N_O defect near the interface between amorphous HfO2 and the amorphous InGaZn4O7 beneath it, site in the amorphous InGaZn4O7 film, 2.9 Å off interface 2, bonds to 1 gallium and 3 zinc | HSE06 hybrid DFT (remark: one site in one model; a metastable level; the glass itself may hold the carrier; includes a wider rearrangement of the stack; not converged with the cell's size; its depth differs with its charge; this method missed its lab check; includes rebonding) | charge transition level above the a-InGaZn4O7 VBM for 0 → +1, at the fixed geometry of the initial charge state: 0.20 eV | reorganisation energy released in charge state +1 after vertical charge transition from 0: 2.14 eV | mass-weighted displacement ΔQ between charge states +1 and 0: 26.3 amu^½ Å
interstitial-type C defect near the boundary of non-crystalline Al2O3 on non-crystalline InGaZn4O7, located 1.8 Å inside the amorphous InGaZn4O7 layer from interface 1, coordinated by 3 O at charge +4 and by 1 O + 2 Zn at charge 0 | HSE06 hybrid DFT (remark: one site in one model; one charge is only metastable; the glass itself may hold the carrier; not converged with the cell's size; its depth differs with its charge; this method missed its lab check; includes rebonding) | charge transition level above the a-InGaZn4O7 VBM for +3 → +4, at the fixed geometry of the initial charge state: 0.65 eV | reorganisation energy released in charge state +4 after vertical charge transition from +3: 2.59 eV | mass-weighted displacement ΔQ between charge states +4 and +3: 4.6 amu^½ Å